Zr2CS MAX phase / r2SCAN / theoretical density: 6.06 g/cm³ / atomization energy per atom: 7.04 eV per atom / total DOS at the Fermi energy: 0.176 per eV per atom [experiment: density = 6.2 g/cm³ (theoretical density from lattice parameters)]
orthorhombic RuFeO4 (Cmmm) / r²SCAN+U / theoretical density: 5.82 g/cm³ / energy relative to competing phases: -12 meV/atom / total DOS at the Fermi energy: 0.13 per eV per atom
rhombohedral PH3Cl2 (R-3m) / r²SCAN+D4 / theoretical density: 1.58 g/cm³ / energy relative to competing phases: 66 meV/atom
NpCoGe (Pnma) / r2SCAN / theoretical density: 11.44 g/cm³ / energy relative to competing phases: -31 meV/atom / atomization energy per atom: 4.81 eV per atom / total DOS at the Fermi energy: 0.78 per eV per atom
SrLaFe2O6 (C2/m) / r²SCAN+U / theoretical density: 6.10 g/cm³ / energy relative to competing phases: 4 meV/atom / total DOS at the Fermi energy: 0.07 per eV per atom
ErNiO3 (P21/c) / r²SCAN+U / theoretical density: 8.78 g/cm³ / energy relative to competing phases: -21 meV/atom
orthorhombic BaLi2Ge (Pmmn) / r2SCAN / theoretical density: 3.71 g/cm³ / energy relative to competing phases: -22 meV/atom / atomization energy per atom: 2.74 eV per atom / total DOS at the Fermi energy: 0.08 per eV per atom
orthorhombic FeGe3O8 (Pmmm) / r²SCAN+U / theoretical density: 5.85 g/cm³ / energy relative to competing phases: 64 meV/atom / total DOS at the Fermi energy: 0.11 per eV per atom